Relaxed structures from a DFT study of these cases:
- C on Si's site with added H near the interface of SiO2 on the polar faces of 4H-SiC
- C on Si's site near the interface of SiO2 on the polar faces of 4H-SiC

They can include metastable forms and reference structures, such as a clean host or a free molecule. Learned potentials proposed many of the starting structures, and made any amorphous part.

A periodic cell (C92H9O63Si119, charge -3), relaxed in r2SCAN:
283
Lattice="11.0972 0 0 -0.4268 11.089 0 -0.8096 0.6209 25.9901" pbc="T T T"
C 4.115 4.661 0.509
C 4.933 1.64 0.645
C 3.178 7.636 0.64
C 7.954 1.04 0.731
C 1.046 5.265 0.708
C 9.328 5.914 0.706
C 10.829 0.048 0.778
C 1.907 2.362 0.752
C 10.054 2.99 0.757
C 7.055 3.891 0.774
C 6.262 6.957 0.813
C 0.178 8.263 0.798
C 8.164 8.912 0.821
C 5.275 9.849 0.772
C 2.31 10.554 0.753
H 8.536 6.596 0.992
Si 3.647 2.91 1.241
Si 2.797 5.862 1.169
Si 6.599 2.183 1.348
Si 5.807 5.177 1.321
Si 1.89 8.81 1.341
Si 6.998 10.303 1.305
Si 1.448 0.639 1.383
Si 0.629 3.556 1.373
Si 8.78 4.253 1.351
Si -0.173 6.54 1.398
Si 4.921 8.125 1.378
Si 9.928 9.422 1.401
Si 4.018 11.055 1.369
Si 9.632 1.327 1.487
C 7.294 7.861 1.647
C 2.748 5.844 3.117
C 7.818 7.364 3.088
C 6.581 2.162 3.229
C 3.614 2.906 3.16
C 0.616 3.604 3.246
C 8.736 4.352 3.222
C 5.72 5.121 3.196
C -0.228 6.563 3.25
C 4.825 8.086 3.24
C 1.884 8.808 3.225
C 7.012 10.354 3.206
C 4.016 11.048 3.243
C 1.457 0.663 3.256
C 9.594 1.387 3.319
C 9.979 9.518 3.262
Si 6.567 8.584 3.736
Si 5.305 3.398 3.834
Si 2.331 4.128 3.816
Si 7.439 5.632 3.78
Si 4.436 6.356 3.821
Si 1.481 7.07 3.836
Si 9.533 7.789 3.816
Si 6.154 0.445 3.867
Si 3.168 1.186 3.855
Si 0.199 1.893 3.908
Si 8.287 2.636 3.873
Si 10.437 4.842 3.863
Si 3.579 9.314 3.869
Si 0.597 10.018 3.874
Si 8.701 10.756 3.896
C 5.296 3.382 5.736
C 2.326 4.123 5.724
C 10.427 4.844 5.745
C 7.433 5.612 5.692
C 4.433 6.343 5.723
C 1.471 7.071 5.73
C 9.549 7.796 5.721
C 6.563 8.575 5.707
C 6.144 0.424 5.754
C 3.163 1.173 5.756
C 0.181 1.894 5.784
C 8.28 2.632 5.754
C 3.579 9.306 5.759
C 0.599 10.027 5.766
C 8.703 10.756 5.774
Si 8.706 4.37 6.341
Si 5.723 5.12 6.34
Si -0.242 6.578 6.348
Si 7.831 7.341 6.333
Si 1.462 0.667 6.397
Si 9.559 1.396 6.38
Si 6.571 2.142 6.374
Si 3.596 2.895 6.38
Si 0.624 3.628 6.372
Si 2.741 5.845 6.37
Si 4.876 8.075 6.357
Si 1.885 8.795 6.38
Si 9.985 9.523 6.375
Si 6.988 10.271 6.381
Si 4.016 11.026 6.387
C 8.714 4.369 8.227
C 5.722 5.123 8.232
C -0.23 6.59 8.231
C 7.85 7.34 8.224
C 1.467 0.676 8.287
C 9.563 1.404 8.256
C 6.571 2.137 8.259
C 3.602 2.898 8.281
C 0.629 3.635 8.252
C 2.745 5.851 8.271
C 4.872 8.073 8.262
C 1.893 8.802 8.273
C 9.995 9.54 8.265
C 6.999 10.289 8.281
C 4.021 11.031 8.283
Si 6.987 3.871 8.835
Si 9.148 6.12 8.822
Si 7.863 0.926 8.914
Si 4.872 1.661 8.936
Si 1.9 2.41 8.917
Si 10.021 3.125 8.85
Si 4.027 4.624 8.908
Si 1.038 5.357 8.901
Si 6.155 6.844 8.881
Si 3.178 7.575 8.911
Si 0.184 8.312 8.891
Si 8.283 9.056 8.893
Si 5.297 9.794 8.915
Si 2.32 10.531 8.913
Si -0.677 11.271 8.899
C 10.041 3.118 10.717
C 6.99 3.869 10.692
C 9.155 6.13 10.678
C 7.875 0.942 10.831
C 1.907 2.426 10.824
C 4.033 4.63 10.815
C 1.045 5.36 10.817
C 6.165 6.846 10.786
C 3.187 7.585 10.823
C 0.192 8.314 10.781
C 8.29 9.067 10.787
C 5.306 9.8 10.826
C 2.323 10.54 10.806
C -0.669 11.285 10.789
C 4.879 1.661 10.859
Si 8.728 4.373 11.138
Si 1.466 0.691 11.407
Si 5.769 5.099 11.397
Si 2.758 5.857 11.446
Si -0.273 6.579 11.401
Si 7.887 7.315 11.393
Si 1.89 8.814 11.417
Si 10.008 9.553 11.391
Si 7.019 10.296 11.436
Si 9.592 1.444 11.454
Si 6.596 2.19 11.456
Si 3.606 2.915 11.491
Si 0.592 3.633 11.461
Si 4.897 8.072 11.46
Si 4.016 11.013 11.474
C 8.727 4.347 12.87
C 1.473 0.678 13.273
C 5.805 5.082 13.277
C -0.292 6.543 13.299
C 7.895 7.281 13.289
C 1.872 8.797 13.302
C 10.011 9.572 13.269
C 7.017 10.284 13.336
C 9.583 1.46 13.431
C 6.61 2.183 13.391
C 0.56 3.63 13.415
C 2.773 5.862 13.364
C 4.913 8.058 13.414
C 4.018 10.985 13.408
C 3.571 2.924 13.461
Si 7.619 5.457 13.848
Si 9.591 7.824 13.827
Si 8.35 2.872 13.933
Si 5.338 3.416 13.941
Si 10.198 4.805 13.891
Si 4.546 6.299 13.92
Si 1.405 7.072 13.899
Si 0.611 10.048 13.885
Si 8.727 10.791 13.93
Si 6.17 0.436 13.962
Si 3.158 1.153 13.954
Si 0.22 1.879 13.981
Si 2.242 4.194 14.037
Si 6.659 8.527 13.965
Si 3.553 9.22 14.025
C 8.718 4.408 15.193
H 1.252 7.137 15.35
O 9.538 7.953 15.473
O 0.674 10.209 15.543
O 6.061 0.43 15.59
O 2.959 1.032 15.597
O 5.482 3.613 15.596
O 4.752 6.162 15.567
O 6.982 8.576 15.611
O 8.734 10.527 15.573
O 0.421 1.656 15.664
O 2.037 4.457 15.675
O 3.331 8.946 15.661
Si 8.489 9.009 16.12
Si 1.531 0.548 16.214
H 8.703 4.449 16.28
Si 5.189 4.911 16.509
Si 6.221 0.734 17.144
H 10.373 1.705 17.066
Si 2.42 5.127 17.098
O 2.44 6.745 17.119
Si 3.086 8.238 17.106
O 7.431 1.778 17.365
O 3.903 4.584 17.447
O 6.291 5.269 17.644
O 8.763 8.948 17.695
O 4.877 1.427 17.752
O 4.549 8.162 17.79
O 1.238 11.5 17.824
O 10.013 1.508 17.946
O 6.086 10.395 17.874
O 2.111 9.099 18.082
O 1.519 4.572 18.331
Si 8.613 2.129 18.406
O 8.74 3.75 18.554
Si 5.586 9.052 18.633
O 8.964 6.471 18.717
Si 8.405 7.984 18.932
Si 1.5 10.33 18.938
O 6.792 8.056 19.05
Si 4.568 2.196 19.144
Si 5.891 5.025 19.233
O 3.004 2.575 19.278
O 5.5 3.468 19.408
Si 8.712 5.064 19.499
Si 1.906 3.691 19.647
H 4.847 5.921 19.717
O 0.085 10.026 19.655
O 8.194 1.421 19.805
O 4.861 9.538 19.98
O 7.229 5.219 20.132
O 0.544 2.999 20.191
O 2.529 10.671 20.172
O 4.993 1.154 20.297
O 9.066 8.593 20.263
O 9.81 4.863 20.663
Si 4.084 10.755 20.683
Si -0.977 9.679 20.825
O 2.489 4.62 20.869
Si 8.697 1.148 21.314
Si -0.488 3.602 21.303
O 9.285 10.966 21.346
O 9.561 2.463 21.73
O 1.148 6.691 21.718
O -0.185 8.989 22.055
O 7.378 0.915 22.242
Si 1.725 5.238 22.17
O 4.562 10.647 22.224
O 0.466 4.219 22.482
Si 0.279 7.609 22.741
O 10.075 6.718 23.145
Si 5.652 11.486 23.114
O 2.607 5.5 23.491
O 5.218 1.529 23.848
O 8.957 4.371 24.036
O 1.221 7.897 24.02
O 4.142 3.691 24.222
O 9.753 1.934 24.303
O 3.995 8.178 24.344
O 6.727 8.188 24.312
O 2.405 10.107 24.326
O 6.188 10.594 24.326
O 0.002 11.184 24.339
O 2.625 1.571 24.356
Si 9.704 5.792 24.419
O 5.124 5.998 24.377
O 8.701 10.29 24.439
Si 3.727 5.173 24.639
Si 4.079 2.195 24.766
Si 2.487 8.559 24.805
Si 5.382 7.512 24.932
Si 7.301 9.592 24.948
Si 1.506 11.301 24.911
Si 9.636 11.554 24.929
Si 8.829 3.067 25.033
O 7.435 2.155 25.306
O 0.009 5.613 25.254
O 8.643 6.661 25.262
H 1.014 2.998 25.648
H 6.263 4.501 25.671
H -0.66 8.853 25.693
H 4.422 10.492 25.673

A periodic cell (C92H9O63Si119, charge -1), relaxed in r2SCAN:
283
Lattice="11.0972 0 0 -0.4268 11.089 0 -0.8096 0.6209 25.9901" pbc="T T T"
C 4.115 4.658 0.523
C 3.174 7.63 0.649
C 7.953 1.036 0.735
C 4.929 1.637 0.659
C 1.042 5.261 0.716
C 9.327 5.912 0.718
C 10.828 0.044 0.788
C 1.903 2.356 0.761
C 10.051 2.985 0.768
C 7.053 3.886 0.786
C 6.261 6.956 0.828
C 0.175 8.26 0.807
C 8.162 8.909 0.834
C 5.272 9.844 0.783
C 2.309 10.548 0.764
H 8.535 6.594 1.002
Si 3.642 2.906 1.242
Si 2.792 5.857 1.176
Si 5.808 5.177 1.324
Si 1.887 8.804 1.345
Si 6.997 10.304 1.305
Si 1.446 0.633 1.385
Si 6.599 2.176 1.351
Si 0.627 3.553 1.374
Si 8.779 4.248 1.358
Si -0.173 6.538 1.403
Si 4.912 8.119 1.379
Si 9.925 9.419 1.404
Si 4.016 11.05 1.373
Si 9.628 1.322 1.49
C 7.292 7.861 1.665
C 2.749 5.842 3.13
C 7.828 7.355 3.104
C 6.583 2.16 3.238
C 3.616 2.903 3.169
C 8.739 4.347 3.234
C 5.724 5.119 3.206
C 4.823 8.083 3.247
C 1.884 8.808 3.235
C 7.013 10.356 3.212
C 1.457 0.663 3.264
C 9.595 1.382 3.328
C 0.619 3.602 3.256
C -0.223 6.561 3.261
C 9.982 9.515 3.271
C 4.017 11.043 3.252
Si 6.571 8.583 3.716
Si 5.308 3.397 3.839
Si 2.335 4.129 3.815
Si 7.445 5.628 3.785
Si 4.438 6.355 3.825
Si 1.486 7.072 3.839
Si 9.538 7.787 3.822
Si 6.155 0.442 3.869
Si 3.172 1.183 3.857
Si 0.199 1.892 3.912
Si 8.291 2.634 3.875
Si 10.439 4.841 3.868
Si 3.581 9.312 3.874
Si 0.598 10.019 3.877
Si 8.704 10.752 3.898
C 5.304 3.389 5.744
C 2.333 4.13 5.733
C 7.439 5.617 5.704
C 4.442 6.35 5.732
C 1.479 7.077 5.742
C 9.557 7.802 5.731
C 6.569 8.58 5.71
C 6.151 0.429 5.762
C 3.169 1.181 5.764
C 0.189 1.9 5.792
C 8.286 2.639 5.763
C 10.435 4.85 5.755
C 3.587 9.315 5.769
C 0.606 10.032 5.775
C 8.709 10.76 5.781
Si 8.716 4.375 6.347
Si 5.727 5.124 6.339
Si -0.237 6.583 6.347
Si 7.837 7.348 6.332
Si 1.467 0.671 6.398
Si 9.565 1.399 6.378
Si 6.575 2.145 6.373
Si 3.604 2.9 6.381
Si 0.629 3.633 6.37
Si 2.752 5.851 6.374
Si 4.883 8.081 6.354
Si 1.893 8.802 6.386
Si 9.99 9.528 6.377
Si 6.995 10.272 6.38
Si 4.022 11.034 6.39
C 8.72 4.367 8.238
C 5.723 5.12 8.236
C -0.226 6.589 8.236
C 7.851 7.34 8.226
C 1.468 0.676 8.294
C 9.567 1.398 8.257
C 6.573 2.136 8.262
C 3.604 2.893 8.287
C 0.634 3.635 8.256
C 2.749 5.849 8.279
C 4.875 8.072 8.265
C 1.895 8.803 8.283
C 9.999 9.537 8.274
C 7.003 10.288 8.286
C 4.023 11.029 8.293
Si 10.028 3.115 8.843
Si 6.985 3.868 8.832
Si 9.149 6.123 8.816
Si 7.864 0.923 8.911
Si 4.875 1.659 8.937
Si 1.9 2.408 8.921
Si 4.028 4.618 8.909
Si 1.042 5.355 8.902
Si 6.155 6.841 8.879
Si 3.18 7.573 8.912
Si 0.186 8.306 8.895
Si 8.284 9.051 8.894
Si 5.3 9.79 8.918
Si 2.321 10.528 8.916
Si -0.676 11.269 8.901
C 10.043 3.102 10.712
C 6.979 3.856 10.689
C 9.154 6.125 10.673
C 7.871 0.928 10.829
C 1.9 2.415 10.834
C 4.032 4.616 10.825
C 1.043 5.349 10.82
C 6.159 6.836 10.786
C 3.185 7.574 10.826
C 0.185 8.301 10.793
C 8.288 9.05 10.798
C 5.302 9.79 10.83
C 2.319 10.53 10.81
C -0.676 11.278 10.801
C 4.873 1.657 10.872
Si 8.725 4.362 11.104
Si 1.464 0.68 11.413
Si 5.765 5.099 11.39
Si -0.266 6.567 11.397
Si 7.875 7.305 11.387
Si 1.889 8.804 11.423
Si 10.006 9.547 11.398
Si 7.014 10.284 11.442
Si 9.58 1.431 11.452
Si 6.6 2.17 11.451
Si 3.594 2.908 11.499
Si 0.596 3.628 11.457
Si 2.757 5.849 11.455
Si 4.894 8.065 11.464
Si 4.016 11.004 11.482
C 8.734 4.344 12.831
C 1.471 0.681 13.275
C 5.81 5.084 13.275
C -0.29 6.538 13.304
C 7.896 7.275 13.29
C 1.873 8.8 13.303
C 10.012 9.563 13.274
C 7.017 10.283 13.336
C 9.58 1.456 13.441
C 6.615 2.18 13.389
C 0.56 3.63 13.42
C 2.778 5.862 13.368
C 4.914 8.058 13.414
C 4.016 10.985 13.412
C 3.578 2.925 13.469
Si 7.631 5.443 13.805
Si 8.351 2.883 13.888
Si 10.19 4.798 13.86
Si 4.55 6.302 13.93
Si 1.415 7.076 13.904
Si 9.591 7.819 13.853
Si 0.613 10.049 13.896
Si 8.725 10.78 13.94
Si 6.168 0.432 13.971
Si 3.159 1.151 13.97
Si 0.221 1.877 14.005
Si 5.344 3.416 13.967
Si 6.658 8.53 13.971
Si 3.553 9.219 14.041
Si 2.244 4.198 14.05
C 8.713 4.411 15.158
H 1.255 7.146 15.352
O 9.536 7.947 15.487
O 0.671 10.215 15.546
O 6.076 0.438 15.591
O 2.957 1.033 15.605
O 5.511 3.623 15.603
O 4.793 6.165 15.563
O 6.986 8.564 15.607
O 8.731 10.52 15.576
O 0.428 1.66 15.671
O 2 4.479 15.673
O 3.329 8.944 15.664
Si 8.485 9.007 16.141
Si 1.534 0.547 16.236
H 8.692 4.45 16.244
Si 5.193 4.915 16.528
H 10.395 1.73 17.114
Si 2.407 5.13 17.109
O 2.445 6.748 17.107
Si 3.088 8.242 17.123
Si 6.236 0.732 17.156
O 7.456 1.77 17.353
O 3.89 4.573 17.422
O 6.29 5.276 17.656
O 8.763 8.946 17.708
O 4.893 1.425 17.757
O 4.554 8.166 17.791
O 1.238 11.499 17.837
O 6.1 10.384 17.865
O 10.021 1.501 17.977
O 2.107 9.103 18.084
O 1.516 4.574 18.34
Si 8.617 2.131 18.422
O 8.743 3.754 18.54
Si 5.593 9.051 18.642
O 8.968 6.469 18.715
Si 8.407 7.977 18.95
Si 1.498 10.327 18.958
O 6.793 8.049 19.054
Si 4.573 2.196 19.152
O 3.01 2.58 19.268
Si 5.902 5.025 19.253
O 5.508 3.468 19.401
Si 8.724 5.062 19.502
Si 1.91 3.688 19.658
H 4.851 5.917 19.729
O 0.081 10.022 19.663
O 8.179 1.43 19.816
O 4.865 9.546 19.981
O 7.243 5.215 20.141
O 0.553 2.99 20.2
O 2.53 10.667 20.183
O 4.991 1.156 20.307
O 9.067 8.588 20.277
O 9.825 4.856 20.659
Si 4.086 10.756 20.694
Si -0.98 9.679 20.837
O 2.493 4.621 20.875
Si 8.694 1.15 21.323
Si -0.48 3.596 21.311
O 9.279 10.966 21.35
O 9.563 2.462 21.739
O 1.15 6.693 21.729
O -0.187 8.992 22.069
Si 1.725 5.238 22.176
O 4.564 10.644 22.235
O 7.38 0.915 22.259
O 0.469 4.218 22.491
Si 0.277 7.609 22.747
Si 5.655 11.481 23.123
O 10.074 6.718 23.156
O 2.609 5.5 23.501
O 5.221 1.52 23.866
O 8.951 4.371 24.049
O 1.215 7.894 24.034
O 4.144 3.687 24.242
O 9.755 1.931 24.313
O 6.732 8.18 24.326
O 2.411 10.104 24.341
O 6.187 10.59 24.342
O 2.622 1.569 24.374
Si 9.704 5.791 24.424
O 5.129 5.99 24.4
O 3.995 8.169 24.36
O 0.002 11.176 24.352
O 8.703 10.282 24.454
Si 3.728 5.171 24.642
Si 4.079 2.189 24.772
Si 2.485 8.553 24.807
Si 5.385 7.508 24.939
Si 1.506 11.296 24.915
Si 9.635 11.549 24.932
Si 8.828 3.063 25.034
Si 7.301 9.586 24.953
O 7.437 2.147 25.317
O 0.008 5.604 25.267
O 8.646 6.656 25.278
H 1.012 2.99 25.657
H 6.26 4.497 25.683
H -0.662 8.849 25.702
H 4.419 10.486 25.684

A periodic cell (C92H9O63Si119, charge -1), relaxed in r2SCAN:
283
Lattice="11.0972 0 0 -0.4268 11.089 0 -0.8096 0.6209 25.9901" pbc="T T T"
C 4.009 4.568 0.481
C 4.923 1.633 0.644
C 5.828 6.785 0.559
C 3.103 7.649 0.601
C 7.955 1.006 0.739
C 0.959 5.313 0.743
C 10.829 0.127 0.78
C 1.852 2.374 0.765
C 9.98 3.096 0.802
C 7.025 3.909 0.77
C 0.19 8.318 0.826
C 8.331 8.861 0.816
C 5.288 9.802 0.784
C 2.306 10.576 0.757
C 9.194 6.229 0.966
Si 2.754 5.854 1.132
H 7.26 7.083 1.119
Si 3.598 2.881 1.221
Si 5.684 5.146 1.236
Si 6.597 2.175 1.331
Si 4.833 8.055 1.283
Si 1.887 8.836 1.337
Si 7.042 10.237 1.277
Si 1.442 0.663 1.381
Si 0.589 3.59 1.383
Si 8.707 4.403 1.412
Si 9.988 9.501 1.399
Si 4.035 11.041 1.35
Si 9.616 1.383 1.499
Si -0.175 6.621 1.477
C 8.245 7.398 1.524
C 2.766 5.848 3.11
C 7.987 7.349 3.107
C 6.603 2.158 3.226
C 3.626 2.901 3.156
C 5.74 5.121 3.165
C 4.889 8.073 3.191
C 1.924 8.817 3.234
C 7.049 10.315 3.188
C 4.044 11.042 3.235
C 1.478 0.679 3.264
C 9.607 1.399 3.336
C 0.626 3.618 3.265
C 8.749 4.363 3.275
C -0.18 6.587 3.322
C 10.032 9.542 3.28
Si 6.183 0.432 3.842
Si 3.197 1.186 3.847
Si 5.322 3.403 3.817
Si 2.354 4.135 3.806
Si 7.46 5.631 3.786
Si 4.468 6.347 3.791
Si 6.629 8.553 3.757
Si 3.632 9.308 3.848
Si 0.218 1.904 3.916
Si 8.304 2.644 3.883
Si 10.461 4.858 3.891
Si 1.532 7.082 3.853
Si 9.622 7.824 3.894
Si 0.642 10.038 3.883
Si 8.742 10.756 3.892
C 6.185 0.422 5.744
C 5.328 3.39 5.731
C 2.357 4.133 5.729
C 7.46 5.622 5.708
C 4.468 6.348 5.712
C 6.619 8.558 5.693
C 3.199 1.18 5.757
C 0.214 1.905 5.796
C 8.308 2.641 5.769
C 10.46 4.859 5.773
C 1.519 7.082 5.754
C 9.61 7.819 5.78
C 3.629 9.31 5.753
C 0.644 10.039 5.782
C 8.74 10.763 5.778
Si 5.749 5.124 6.334
Si 7.886 7.337 6.346
Si 4.91 8.069 6.343
Si 1.498 0.678 6.4
Si 9.59 1.404 6.38
Si 6.597 2.144 6.365
Si 3.629 2.902 6.374
Si 0.655 3.637 6.375
Si 8.738 4.377 6.352
Si 2.784 5.851 6.373
Si -0.194 6.588 6.369
Si 1.931 8.806 6.386
Si 10.03 9.542 6.397
Si 7.03 10.275 6.37
Si 4.053 11.032 6.378
C 8.741 4.369 8.241
C 5.744 5.12 8.232
C 7.877 7.34 8.232
C 1.493 0.68 8.295
C 9.589 1.4 8.258
C 6.593 2.134 8.256
C 3.627 2.894 8.283
C 0.658 3.636 8.26
C 2.776 5.848 8.28
C -0.196 6.59 8.251
C 4.905 8.07 8.254
C 1.924 8.806 8.283
C 10.026 9.545 8.287
C 7.026 10.283 8.276
C 4.048 11.028 8.284
Si 10.049 3.117 8.845
Si 7.005 3.866 8.83
Si 9.176 6.123 8.822
Si 7.885 0.922 8.906
Si 4.895 1.659 8.933
Si 1.924 2.41 8.922
Si 4.051 4.616 8.91
Si 1.068 5.354 8.909
Si 6.179 6.838 8.879
Si 3.206 7.573 8.909
Si 0.213 8.309 8.901
Si 8.309 9.053 8.898
Si 5.322 9.789 8.913
Si 2.345 10.531 8.914
Si -0.651 11.276 8.908
C 10.059 3.103 10.713
C 6.994 3.854 10.688
C 9.172 6.125 10.677
C 7.887 0.927 10.826
C 1.918 2.416 10.834
C 4.05 4.615 10.825
C 1.062 5.349 10.824
C 6.176 6.835 10.785
C 3.204 7.574 10.823
C 0.204 8.303 10.796
C 8.305 9.052 10.8
C 5.319 9.789 10.826
C 2.336 10.531 10.808
C -0.658 11.282 10.805
C 4.889 1.656 10.87
Si 8.741 4.361 11.106
Si 1.482 0.682 11.415
Si 5.781 5.098 11.392
Si -0.248 6.567 11.4
Si 7.891 7.305 11.389
Si 1.907 8.805 11.422
Si 10.023 9.55 11.401
Si 7.028 10.285 11.443
Si 9.595 1.432 11.454
Si 6.614 2.169 11.451
Si 3.611 2.907 11.501
Si 0.612 3.627 11.458
Si 2.775 5.849 11.456
Si 4.911 8.065 11.464
Si 4.031 11.003 11.481
C 8.744 4.343 12.833
C 1.482 0.681 13.276
C 5.822 5.084 13.279
C -0.279 6.538 13.306
C 7.907 7.275 13.29
C 1.885 8.8 13.301
C 10.022 9.563 13.275
C 7.025 10.284 13.338
C 9.59 1.456 13.441
C 6.625 2.179 13.391
C 0.57 3.628 13.417
C 2.789 5.862 13.367
C 4.924 8.057 13.415
C 4.024 10.983 13.408
C 3.588 2.924 13.47
Si 7.642 5.443 13.807
Si 8.361 2.883 13.891
Si 10.201 4.797 13.86
Si 4.559 6.3 13.933
Si 1.427 7.076 13.903
Si 9.602 7.819 13.855
Si 0.624 10.049 13.896
Si 8.734 10.781 13.941
Si 6.17 0.432 13.975
Si 3.168 1.15 13.973
Si 0.23 1.876 14.006
Si 5.353 3.415 13.97
Si 2.251 4.198 14.049
Si 6.667 8.53 13.969
Si 3.561 9.217 14.043
C 8.725 4.411 15.159
H 1.267 7.15 15.351
O 9.542 7.95 15.488
O 0.678 10.214 15.545
O 6.036 0.441 15.593
O 2.961 1.031 15.607
O 5.509 3.62 15.606
O 4.786 6.159 15.566
O 6.989 8.564 15.605
O 8.736 10.521 15.576
O 0.43 1.659 15.672
O 1.987 4.48 15.667
O 3.329 8.935 15.663
Si 8.487 9.008 16.14
Si 1.536 0.546 16.239
H 8.705 4.45 16.246
Si 5.175 4.906 16.534
H 10.363 1.721 17.131
Si 2.386 5.121 17.111
O 2.433 6.739 17.111
Si 3.072 8.236 17.123
Si 6.192 0.737 17.16
O 7.412 1.779 17.33
O 3.867 4.555 17.418
O 6.259 5.271 17.67
O 8.751 8.946 17.708
O 4.854 1.422 17.785
O 4.531 8.165 17.802
O 1.229 11.499 17.842
O 6.069 10.388 17.86
O 9.969 1.488 17.983
O 2.083 9.099 18.073
O 1.482 4.564 18.332
Si 8.563 2.128 18.411
O 8.695 3.75 18.533
Si 5.57 9.057 18.646
O 8.929 6.458 18.695
Si 8.381 7.969 18.939
O 6.77 8.052 19.044
Si 1.478 10.317 18.96
Si 4.529 2.194 19.183
O 2.97 2.601 19.312
Si 5.858 5.022 19.265
O 5.473 3.463 19.418
Si 8.676 5.059 19.492
Si 1.843 3.695 19.673
H 4.8 5.911 19.733
O 0.056 10.011 19.653
O 8.094 1.426 19.795
O 4.854 9.554 19.988
O 7.202 5.222 20.143
O 0.483 2.977 20.189
O 2.505 10.642 20.191
O 4.939 1.155 20.341
O 9.045 8.566 20.268
O 9.771 4.849 20.651
Si 4.058 10.744 20.717
Si 10.076 9.681 20.817
O 2.36 4.657 20.895
Si 8.62 1.133 21.296
Si -0.561 3.571 21.299
O 9.224 10.97 21.291
O 9.468 2.452 21.723
O 0.928 6.657 21.795
O -0.262 9.023 22.078
Si 1.569 5.223 22.209
O 7.332 0.874 22.252
O 4.539 10.614 22.257
O 0.351 4.163 22.511
Si 0.106 7.633 22.798
Si 5.628 11.451 23.148
O 9.839 6.862 23.263
O 2.441 5.456 23.538
O 5.198 1.501 23.872
O 1.064 7.916 24.063
O 3.835 8.186 24.124
O 4.098 3.667 24.183
O 8.732 4.542 24.171
O 4.997 5.97 24.203
O 9.706 2.057 24.334
O 6.584 8.202 24.27
O 2.308 10.125 24.305
O -0.054 11.28 24.34
O 2.591 1.589 24.368
O 8.67 10.345 24.419
O 6.184 10.613 24.398
Si 3.642 5.137 24.593
Si 9.465 5.976 24.563
Si 2.389 8.567 24.739
Si 4.054 2.188 24.756
Si 5.181 7.489 24.783
Si 7.298 9.542 24.922
Si 1.452 11.332 24.905
Si 9.574 11.639 24.911
Si 8.752 3.163 25.07
O 7.416 2.154 25.336
O -0.188 5.731 25.31
O 8.466 6.897 25.482
H 0.966 3.008 25.659
H 6.267 4.527 25.665
H -0.642 8.876 25.722
H 4.456 10.44 25.682
